First-principles data

Task: estimate the DFT-r2SCAN result for NbNi<sub>14</sub>Cu (space group P4/mmm, No. 123).
Answer: ρλ product along the least favorable axis 14.8 ×10⁻¹⁶ Ω m² and transport spin polarisation 36 %